Calculated properties

PBEsol predicts that the O adatom on the (111) surface of Al [Fm-3m, No. 225] (stepped (332) slab, no reconstruction, step type: B (close-packed, triangular microfacet), terrace width: 13.1 Å, coverage: 1 O per 8.5 Å of step, site: fcc hollow at step, Al coordination: 2 edge + 1 terrace) has a vertical distance above the unrelaxed step edge of 0.76 Å, an in-plane offset Δx from the unrelaxed step edge in the step-down direction of -0.84 Å and a nearest O–Al separation of 1.85 Å.

PBEsol gives the Pt solute atom at the (110) surface of Mo [Im-3m, No. 229] (surface: vicinal (5 4 -1), unreconstructed, step direction: [1-11], terrace width: 11.5 Å, line density: 1 Pt per 8.1 Å of step, site: step edge, substituting Mo) a vertical distance above the unrelaxed step edge of -0.18 Å, an in-plane offset Δx from the unrelaxed step edge in the step-down direction of -0.13 Å and a nearest Pt–Mo separation of 2.58 Å.

PBEsol predicts that the Si solute atom at the (110) surface of W [Im-3m, No. 229] ((5 4 -1) vicinal slab, no reconstruction, steps ∥ [1-11], terraces 11.6 Å across, 1 Si/8.2 Å of step, Si-for-W substitution in the surface layer at the step foot) has a vertical distance above the unrelaxed step edge of -1.95 Å, an in-plane offset Δx from the unrelaxed step edge in the step-down direction of 1.55 Å and a nearest Si–W separation of 2.64 Å.